First-principles data

Crystal; Space group; Theory; Remark; Result
trigonal O₆Tl₂U; #150; r2SCAN+rVV10; -; heat of formation -1.84 eV per atom
monoclinic AgCuPtS₂; #11; r2SCAN+rVV10; -; mean atomic volume 17.0 Å³ per atom
rhombohedral As₄Br₂O₁₂Sr₃; #148; r2SCAN+rVV10; -; mean atomic volume 15.4 Å³ per atom
trigonal Cu₃O₆Y; #157; r2SCAN; -; heat of formation -1.47 eV per atom
monoclinic Lu₂O₅V; #11; r2SCAN+U; -; heat of formation -3.39 eV per atom
hexagonal BaSe₃Zr; #194; r2SCAN+rVV10; -; heat of formation -1.89 eV per atom
monoclinic InS₄Ta; #13; r2SCAN+rVV10; -; mean atomic volume 21.3 Å³ per atom
trigonal Li₆Te₉Ti₄; #164; r2SCAN; the magnetic order is undecided; net magnetization 0.21 μB/atom
trigonal AcO₂PTh; #156; r2SCAN; -; heat of formation -3.11 eV per atom
Mn2Ti3N5; P4/nmm; r2SCAN; the magnetic order is undecided; net magnetization 0.23 μB/atom
Co2Rh; Pnma; PBEsol; -; "maximum local magnetic moment 1.83 μB; saturation magnetisation μ_0M_s 1.36 T; magnitude of the spin polarization at the Fermi level 23 %; lowest energy among non-FM spin configurations, referenced to FM 78 meV per magnetic atom"
CuBi; Pmma; linear response in PBEsol; -; electron-phonon interaction constant λ 0.57